Calculated properties

Ga2Al2P3As (P3m1, trigonal), neutral aluminum monovacancy (next to 4 P), simulation box of 32 atoms | r²SCAN | average outward breathing displacement of the defect's nearest neighbours: 0.029 angstrom | maximum host-atom displacement: 0.048 angstrom
CaFe2Si2 (I4/mmm, tetragonal), neutral iron monovacancy, simulation box of 25 atoms | r²SCAN | average outward breathing displacement of the defect's nearest neighbours: -0.087 angstrom | maximum host-atom displacement: 0.131 angstrom
Ta2NbSi3C6 (P3m1, trigonal), neutral niobium on the silicon site (site 1 of 3), simulation box of 36 atoms | r²SCAN | average outward breathing displacement of the defect's nearest neighbours: 0.141 angstrom | maximum host-atom displacement: 0.191 angstrom
AuSiAs (P1, triclinic), neutral silicon monovacancy, simulation box of 36 atoms | r²SCAN | average outward breathing displacement of the defect's nearest neighbours: -0.324 angstrom | maximum host-atom displacement: 0.974 angstrom
Ti12PtIn3 (P4/mmm), neutral Ti vacancy (site 4 of 5), 32-atom cell | r²SCAN | average outward breathing displacement of the defect's nearest neighbours: -0.065 angstrom | maximum host-atom displacement: 0.408 angstrom
Ba2YHfO6 (Fm-3m, cubic), neutral oxygen monovacancy, simulation box of 40 atoms | r²SCAN | average outward breathing displacement of the defect's nearest neighbours: 0.120 angstrom | maximum host-atom displacement: 0.332 angstrom
In5GaP2As4 (P3m1), neutral As vacancy (site 2 of 4), 48-atom cell | r²SCAN | average outward breathing displacement of the defect's nearest neighbours: -0.145 angstrom | maximum host-atom displacement: 0.292 angstrom
CdAt3 (C2, monoclinic), neutral astatine monovacancy (site 3 of 4), simulation box of 32 atoms | r²SCAN | average outward breathing displacement of the defect's nearest neighbours: -0.422 angstrom | maximum host-atom displacement: 1.079 angstrom
V3WAl2C2 (P3m1, trigonal), neutral tungsten monovacancy, simulation box of 32 atoms | r²SCAN | average outward breathing displacement of the defect's nearest neighbours: -0.067 angstrom | maximum host-atom displacement: 0.076 angstrom
LaYMn4Si4 (P4/mmm), neutral Si-on-Mn antisite, 30-atom cell | r²SCAN | average outward breathing displacement of the defect's nearest neighbours: 0.084 angstrom | maximum host-atom displacement: 0.098 angstrom
Cu7BiO12 (Im-3, cubic), neutral bismuth on the copper site (4-fold site), simulation box of 40 atoms | r²SCAN | average outward breathing displacement of the defect's nearest neighbours: 0.171 angstrom | maximum host-atom displacement: 0.172 angstrom
Sb3AsTe3 (C2/m), neutral Sb-on-As antisite, 42-atom cell | r2SCAN+D3(BJ) | average outward breathing displacement of the defect's nearest neighbours: 0.118 angstrom | maximum host-atom displacement: 0.123 angstrom
LaZnHfAs3 (P2_1/m, monoclinic), neutral lanthanum monovacancy, simulation box of 24 atoms | r²SCAN | average outward breathing displacement of the defect's nearest neighbours: 0.004 angstrom | maximum host-atom displacement: 0.134 angstrom
SnGe15 (R3m, rhombohedral), neutral germanium monovacancy (site 5 of 15), simulation box of 48 atoms | r²SCAN | average outward breathing displacement of the defect's nearest neighbours: -0.320 angstrom | maximum host-atom displacement: 0.374 angstrom
Cr2FeGaN (P4/mmm), neutral Ga-on-Cr antisite, 30-atom cell | r²SCAN (remark: doubtful: the cell may not be fully relaxed) | average outward breathing displacement of the defect's nearest neighbours: 0.220 angstrom | maximum host-atom displacement: 0.339 angstrom
TaPtTe5 (Cmcm), neutral Te-on-Pt antisite, 42-atom cell | r2SCAN+D3(BJ) | average outward breathing displacement of the defect's nearest neighbours: 0.231 angstrom | maximum host-atom displacement: 0.238 angstrom